First-principles data

With r2SCAN+rVV10, we obtain for H2 adsorbed on a full inhibitor layer of methanesulfonic acid (bound by MeSO3H + OH* → CH3SO3* + H2O; 3.4 per nm²) on amorphous SiO2 film surface with an areal OH density of 4.1/nm² (1.45 nm² of surface per supercell) (remark: this method missed its lab check on layers' densities and losses; one patch of a glass that a learned potential made; the slab has a lower form) a molecular E_ads, negative for exothermic adsorption of -0.10 eV.
Calculations on MoO2Cl2 adsorbed on a full inhibitor layer of pivalic acid (bound by tBuCOOH + NH2* → C5H9O2* + NH3; 3.4 per nm²) on amorphous Si3N4 with surface densities of 4.3 NH2 and 4.3 NH per nm² (1.16 nm² of surface per supercell) with HSE06-D3(BJ)//r2SCAN+rVV10 (remark: not checked against measurements; one patch of a glass that a learned potential made; the slab has a lower form) yield a molecular E_ads, negative for exothermic adsorption of -0.40 eV.
Calculations on HfCl4 adsorbed on a full inhibitor layer of pentanenitrile (bound by BuCN → C5H8N* + ½ H2; 2.5 per nm²) on bare Ru(0001) (1.57 nm² cell) with rev-vdW-DF2//r2SCAN+rVV10 (remark: not checked against measurements; the inhibitors move aside, over an unknown barrier) yield a molecular E_ads, negative for exothermic adsorption of -1.92 eV.
Calculations on HfCl4 adsorbed on a full inhibitor layer of CF3COOH (bound by CF3COOH + OH* → C2O2F3* + H2O; 4.2 per nm²), less one molecule per cell, on amorphous HfO2 film surface with an areal OH density of 6.7/nm² (1.19 nm² of surface per supercell) with optB88-vdW//r2SCAN+rVV10 (remark: not checked against measurements; one patch of a glass that a learned potential made) yield a molecular E_ads, negative for exothermic adsorption of -0.82 eV.
Calculations on AlCl3 adsorbed on a full inhibitor layer of aniline (bound by aniline → C6H6N* + ½ H2; 2.0 per nm²), less one molecule per cell, on bare W(110) surface (1.48 nm² of surface per supercell) with optB88-vdW//r2SCAN+rVV10 (remark: not checked against measurements) yield a molecular E_ads, negative for exothermic adsorption of -2.82 eV.
With optB88-vdW//r2SCAN+rVV10, we obtain for 1,3-dimethylimidazol-2-ylidene adsorbed on amorphous Al2O3 film surface with an areal OH density of 7.2/nm² (1.11 nm² of surface per supercell) (remark: not checked against measurements; one patch of a glass that a learned potential made; the slab has a lower form) a molecular E_ads, negative for exothermic adsorption of -1.99 eV.
Calculations on AsH3 adsorbed on Si(100)-(2×1) with two Cl per dimer, one on each dimer atom (1.18 nm² of surface per supercell) with optB88-vdW//r2SCAN+rVV10 (remark: not checked against measurements) yield a molecular E_ads, negative for exothermic adsorption of -0.20 eV.
With optB88-vdW//r2SCAN+rVV10, we obtain for trimethylgallium adsorbed on a full inhibitor layer of aniline (bound by aniline → C6H6N* + ½ H2; 2.6 per nm²) on bare Mo(110) surface (1.54 nm² of surface per supercell) (remark: not checked against measurements) a molecular E_ads, negative for exothermic adsorption of -0.76 eV.
With r2SCAN+rVV10, we obtain for aniline adsorbed on H/O/TiN(111) with a full O layer on the next-layer N sites and an H:O ratio of 1:3, H sitting on O (0.93 nm² of surface per supercell) (remark: not checked against measurements) a molecular E_ads, negative for exothermic adsorption of -0.91 eV.
Calculations on (cyclopentadienyl)tris(dimethylamido)hafnium adsorbed on a full inhibitor layer of aniline (bound by aniline → C6H6N* + ½ H2; 5.4 per nm²) on bare Cu(111) surface (1.48 nm² of surface per supercell) with optB88-vdW//r2SCAN+rVV10 (remark: not checked against measurements) yield a molecular E_ads, negative for exothermic adsorption of -0.79 eV.